formula, symmetry, system, functional, remark, surface energy [J/m2]
Pt₃Ni, I4/mmm, "(100) facet, 3.8 Å thin film", PET-OMat-S (machine-learned potential), -, 1.93
CrPd8, I4/mmm, "(110) surface, 11.6 Å film", r2SCAN+rVV10, not the ground state; doubtful: it includes the strain energy of another functional's geometry, 1.99
Si2CGe, C2, "(100) surface, 17.2 Å film", MACE-MPA-0 (machine-learned potential), -, 0.94
MnIr₅, Cmmm, "(010) facet, 17.0 Å thin film", r2SCAN meta-GGA, doubtful: it includes the strain energy of another functional's geometry, 2.98
LaIr₂PdAl₄, R3̄m, "(101̄0) facet, 4.9 Å thin film", PET-OMAD-S (machine-learned potential), -, 1.46
Ti₃Cu, P4/mmm, "(110) facet, 6.1 Å thin film", PET-OMat-S (machine-learned potential), -, 1.70
BaNiSnGe₂, I4mm, "(100) facet, 9.1 Å thin film", BEEF-vdW, doubtful: it includes the strain energy of another functional's geometry, 0.60
Co₂NiAl₅, I4mm, "(100) facet, 7.9 Å thin film", HSE12, doubtful: it includes the strain energy of another functional's geometry, 1.53
La₂Y₂Ge₂O, I4/mmm, "(100) facet, 4.5 Å thin film", r2SCAN meta-GGA, -, 0.95
CdTe, Pnma, "(001) facet, 15.3 Å thin film", DFT-LDA, doubtful: it includes the strain energy of another functional's geometry, 0.20
Hf₂V₃Fe, P6₃/mmc, "(101̄0) facet, 4.4 Å thin film", r2SCAN meta-GGA, -, 2.49
Nb₂Se, C2/m, "(100) facet, 6.9 Å thin film", vdW-DF-cx, doubtful: it includes the strain energy of another functional's geometry, 1.23
wolframite-type ScNbO₄, -, "(010) facet, 17.0 Å thin film", r2SCAN meta-GGA, "doubtful: the cells may differ in a second way, such as a distortion that only some of them made, so their differences needn't come from the stated change", 0.96
orthorhombic LaTiO3, Pnma, "(100) surface, 11.2 Å film", optPBE-vdW, doubtful: it includes the strain energy of another functional's geometry, 1.30
In₂GaAsSb₂, I4̄m2, "(100) facet, 11.0 Å thin film", DFT (PBEsol), -, 0.50
Y₂Cu₂Ga, C2/c, "(100) facet, 9.1 Å thin film", HSE06 hybrid DFT, doubtful: it includes the strain energy of another functional's geometry, 1.18
CdHg₂S₃, Cc, "(010) facet, 18.6 Å thin film", PBEsol+D3(BJ), doubtful: it includes the strain energy of another functional's geometry, 0.61
Sc₂S₃, Fddd, "(010) facet, 10.3 Å thin film", HSE06 hybrid DFT, -, 0.50
SrTlO2Br, P21/m, "(010) surface, 4.4 Å film", PBEsol+D3(BJ), doubtful: it includes the strain energy of another functional's geometry, 0.58
HfZrSn, Pnma, "(010) surface, 9.6 Å film", r2SCAN meta-GGA, -, 1.68
TaNb₂VC₂, P3m1, "(112̄0) facet, 6.1 Å thin film", rev-vdW-DF2, doubtful: it includes the strain energy of another functional's geometry, 3.46
K₂PdNiH₆, P3̄m1, "(112̄0) facet, 5.6 Å thin film", HSE06 hybrid DFT, doubtful: it includes the strain energy of another functional's geometry, 0.29
Au₂Cu₃InSn₆, R3̄, "(112̄0) facet, 11.2 Å thin film", HSE12s, doubtful: it includes the strain energy of another functional's geometry, 0.57
InGeGaTe₃, P3m1, "(112̄0) facet, 4.2 Å thin film", MACE-MPA-0 (machine-learned potential), -, 0.09
RhPt, I4₁/amd, "(110) facet, 6.8 Å thin film", OFR2, doubtful: it includes the strain energy of another functional's geometry, 2.38
V8N, P42/mnm, "(100) surface, 4.3 Å film", HSE06 hybrid DFT, doubtful: it includes the strain energy of another functional's geometry, 3.02
MnFe₂Ni₃, P4/nmm, "(100) facet, 5.2 Å thin film", DFT-LDA, doubtful: it includes the strain energy of another functional's geometry, 3.25
HfTiSi, P4/nmm, "(100) facet, 11.2 Å thin film", r2SCAN+SOC, -, 2.41
RbCl₂F, Cm, "(010) facet, 11.5 Å thin film", HISS, doubtful: it includes the strain energy of another functional's geometry, 0.12
Hf₂ZrN₂, R3m, "(112̄0) facet, 6.4 Å thin film", PET-OMat-S (machine-learned potential), -, 1.91
Ga₂AlPAs₂, Imm2, "(010) facet, 7.9 Å thin film", vdW-DF2, doubtful: it includes the strain energy of another functional's geometry, 0.68
PdGaO₂, R3̄m, "(112̄0) facet, 7.3 Å thin film", vdW-DF3-opt2, doubtful: it includes the strain energy of another functional's geometry, 1.44